Computed values

r2SCAN+rVV10 run on m-HfO2(-111) surface with mixed hydroxylation, 2.3 bridging and 2.3 terminal OH per nm², reaction O-H* + VCl4 → O-VCl3* + HCl (first ligand exchange), periodic surface cell, 1.31 nm² (remark: this method missed its lab check on barriers; a higher saddle may lie on the way; a lower path may exist; no saddle was found; other bonds change too; the path ends above the lowest product, and the step's own rise may be far lower) finished: overall activation energy, largest rise from any state to a later one, with desorption included = 2.17 eV
HSE06-D3(BJ)//r2SCAN+rVV10 run on hydroxylated α-Al2O3(0001), with 15.3 bridging OH per nm², reaction O-H* + O-Co(C5H5)* → (O)2Co* + CpH (later ligand exchange; following O-H* + CoCp2 → O-Co(C5H5)* + CpH; the grafted Co is bonded to one O and two OH of the surface), 1.37 nm² cell (remark: r2SCAN+rVV10 missed its lab check on barriers; a spin crossing wasn't calculated; the path ends above the lowest product, and the step's own rise may be far lower; the reference surface isn't in its lowest form; the surface rearranged as it relaxed) finished: overall activation energy, largest rise from any state to a later one, with desorption included = 2.55 eV
HSE06-D3(BJ)//r2SCAN+rVV10 with a CCSD(T) cluster correction run on α-quartz SiO2(0001) surface with 9.7 F atoms/nm², etch step (*O)SiF3 + H(g) → *O• + SiHF3(g) (H• breaking the last Si-O back bond, from the Si side; once the site has reacted with 1 HF), supercell cross-section 1.44 nm² (remark: this method missed its lab check on barriers; a lower path may exist; semilocal DFT tends to lower or remove radicals' barriers) finished: overall activation energy (maximum energy rise from any state to any later state, desorption included) = 2.81 eV